Ga₄Al₂P₃Sb₃ (P3m1, #156); r2SCAN meta-GGA; unit-cell parameter a 4.104 angstrom; lattice parameter c 20.20 angstrom
RbNaPtF₆ (P312, #149), neutral Rb self-interstitial, 27-atom supercell, referenced to the pure elements; DFT (PBEsol); formation energy -1.39 eV
Li₂FeAlO₄ (Pmn2₁, #31), neutral Fe-on-Al antisite defect, 32 atoms/cell; r2SCAN meta-GGA; total magnetic moment per cell 25 μ_B; largest single-site spin moment (m_max) 4.058 μ_B
Cr₂Co₅Ni (I4/mmm, #139); MEAM (force field); arithmetic mean of the Voigt and Reuss shear moduli 75.56 GPa; E_VRH 202.6 GPa; maximum zone-centre vibrational frequency of the computational cell 257.7 1/cm; ΔE_mix vs. Pm3̄m CrNi₃ and Pm3̄m CrCo₃ -9.155 meV atom⁻¹; Poisson's ratio from the Hill-averaged bulk and shear moduli 0.341; longitudinal sound speed in the polycrystalline material 6.051 km/s
InMnVF₆ (P312, #149); PET-OMat-S (machine-learned potential); arithmetic mean of the Voigt and Reuss shear moduli 13.00 GPa; E_VRH 34.11 GPa; single-crystal elastic constant C11 68.06 GPa; single-crystal elastic constant C12 38.29 GPa; single-crystal elastic constant C13 18.65 GPa; single-crystal elastic constant C33 27.37 GPa
Ba₂NiF₆, (0001)-oriented film, thickness ≈ 9 Å, indices referred to the ordered cell, Sr substituted for the outermost Ba; DFT (PBEsol); EA 2.78 eV
wolframite-type ZnWO₄, Ge replacing W, 1 in every 4 substituted; AM05; total magnetic moment per cell 2 μ_B; largest single-site spin moment (m_max) 0.652 μ_B
Y2ZnAl (P4/mmm), (110) surface, 7.5 Å film; DFT (PBEsol); density of states within about 0.2 eV of the Fermi energy 0.820 states/eV per atom
(100) MoB surface (I4₁/amd, #141), 7.8 Å thick; HSE12s; calculated energy band gap 0.00 eV [measured: bulk MoB (α, I41/amd): band gap = 0 eV (metallic, no gap)]
YCoGe (P4/nmm, #129); DFT (PBEsol); density of states within about 0.4 eV of the Fermi energy 0.906 states/eV per atom
Sn2As2Te5 (P-3m1), Cl substituting for Te (next to 3 As and 3 Sn), 1 in 20; HSE06 hybrid DFT (remark: doubtful); total magnetic moment per cell 0.500 μ_B; largest single-site spin moment (m_max) 0.028 μ_B
ScTaO₄ (P2/m, #10), ultrathin sheet, 2-layer stack; r2SCAN+D3(BJ); energy of cleavage 0.34 J/m²
Ti5NiGa4 (P4/mmm), (110) surface, 3.9 Å film; DFT (PBEsol) (remark: doubtful); density of states within about 0.2 eV of the Fermi energy 0.977 states/eV per atom
(100) FePt₂Ni₈ surface (C2/m, #12), 18.5 Å thick; HSE06 hybrid DFT (remark: doubtful: the cells may be in different spin or electronic states, so their differences needn't come from the stated change); net magnetic moment μ 1.01 μB/atom
InGa₅Sb₆ (P1, #1), Zn replacing In, 1 in every 4 substituted; SOGGA11 (remark: doubtful: it includes the strain energy of another functional's geometry); ΔE_sub -0.15 eV
MoSi2-type Ti2Pd (I4/mmm), (101) surface, 14.7 Å film; r2SCAN+SOC (remark: doubtful: it includes the strain energy of another functional's geometry); surface energy 2.21 J/m²
(110) CuSbS₂ surface (C2/c, #15), 4.9 Å thick; SOGGA; ionization potential (IP) 4.86 eV [measured: CuSbS2 (Pnma): ionisation energy = 4.98 eV (XPS)]
(110) Ir₂CoPt surface (P4mm, #99), 5.7 Å thick; vdW-DF2; workfunction 5.66 eV
Ba₃In₂O₆ (I4/mmm, #139), Tl replacing In, 1 in every 6 substituted; r2SCAN meta-GGA; unit-cell parameter a 4.225 angstrom; lattice parameter c 21.64 angstrom; ⟨d⟩ from the doped site to its 5 NNs 2.200 angstrom; change in cell volume per atom 0.997 %
Ti5AuIn4 (P4/mmm), (110) surface, 8.3 Å film; DFT-LDA; density of states within about 0.2 eV of the Fermi energy 1.296 states/eV per atom
TaRuGe (P-6m2), (11-20) surface, 6.4 Å film; r2SCAN meta-GGA; density of states within about 0.2 eV of the Fermi energy 0.834 states/eV per atom
Au3Cu4InSn8 (P3m1), neutral Sn vacancy (site 4 of 8), 48-atom cell, from the pure elements; r2SCAN+D3(BJ)-ATM; formation energy 1.57 eV
(100) CaAu₂Al surface (Pnma, #62), 7.5 Å thick; DFT-LDA; workfunction 4.17 eV
Ta₄VC₅ (I4/mmm, #139), P replacing C (next to 6 Ta), 1 in every 25 substituted; GAM (remark: doubtful: it includes the strain energy of another functional's geometry); ΔE_sub 1.51 eV